Q: What does PET-MAD-S 1.6 (machine-learned potential) give for tetragonal ordered AlP<sub>0.2</sub>Sb<sub>0.8</sub> (I-4, No. 82)?
A: The volume is 27 Å3/atom.

Task: estimate the DFT-r2SCAN result for cubic Ag<sub>7</sub>O<sub>12</sub>Pr (Im-3, No. 204) (+0.75% [110] uniaxial strain).
Answer: volume 12 Å3/atom

Q: What does DFT-r2SCAN give for H2TaNbO6 (R3)?
A: The volume is 9 Å3/atom.

Q: What does DFT-r2SCAN give for orthorhombic MnNiPt<sub>6</sub>V (Fmm2, No. 42) (remark: doubtful)?
A: The volume is 14 Å3/atom.

Task: estimate the PET-OMat-S (machine-learned potential) result for NbMoF6 (P4/mmm).
Answer: volume 18 Å3/atom

Q: What does r²SCAN+rVV10 give for trigonal S<sub>8</sub>SnTiZr<sub>2</sub> (P-3m1, No. 164)?
A: The volume is 22 Å3/atom.

Task: estimate the DFT-r2SCAN result for orthorhombic CN<sub>2</sub>V<sub>3</sub>W (Imm2, No. 44).
Answer: volume 10 Å3/atom

Task: estimate the SevenNet-l3i5 (machine-learned potential) result for Sc5Hf3N8 (R-3m).
Answer: volume 12 Å3/atom

Task: estimate the PET-MAD-S 1.6 (machine-learned potential) result for rhombohedral SeSn<sub>3</sub>Te<sub>4</sub>Zn<sub>2</sub> (R3m, No. 160) (remark: doubtful: it relaxed to a cell whose proportions differ from the given one's by over 8%).
Answer: volume 31 Å3/atom

Task: estimate the DFT-PBEsol result for Pb2Nb2O7 (C2/m).
Answer: volume 18 Å3/atom

Task: estimate the DFT-r2SCAN result for monoclinic Ga<sub>2</sub>Ni<sub>6</sub>Zn (C2/m, No. 12).
Answer: volume 11 Å3/atom

Q: What does SevenNet-l3i5 (machine-learned potential) give for cubic Ga<sub>6</sub>Sr (Pm-3m, No. 221)?
A: The volume is 30 Å3/atom.

Task: estimate the SCAN result for tetragonal AlAuSe<sub>4</sub>Si (I-4, No. 82).
Answer: volume 24 Å3/atom

Task: estimate the DFT-r2SCAN result for rhombohedral AgF<sub>6</sub>Re (R-3, No. 148) (remark: doubtful).
Answer: volume 15 Å3/atom

Q: What does DFT-PBEsol give for Nd2Co2Al (Immm) (at 5 GPa)?
A: The volume is 17 Å3/atom.

Task: estimate the r²SCAN-L result for orthorhombic RuScZr (Pmmm, No. 47).
Answer: volume 19 Å3/atom